DFT-PBEsol gives the (010) surface plane of herzenbergite (stannous sulfide) (6.0 Å film) (remark: doubtful) a surface energy of 0.49 J m⁻². LDA (VWN) gives a (001)-oriented slab of NaTl (sodium thallide) (about 8 Å thick, with Rb for the outermost Na) a computed electronic band gap of 0.00 eV. PBE+D3(BJ) gives Se (elemental selenium) (space group Pbam) a unit cell dimension a of 4.121 Å, a unit-cell edge length b of 8.227 Å, a length of lattice vector c of 2.719 Å, a ρ of 5.690 g cm⁻³, a mean nearest-neighbour distance of 2.487 Å and a mean Se NN distance of 2.487 Å. Experiment gives Se (α, blue, hexagonal, P3121) a density of 4.79 g/cm³ (293 K). DFT-PBE predicts that Ni2GaAs (nickel gallium arsenide) (space group Pmn2_1) has a formation energy of -0.34 eV/atom.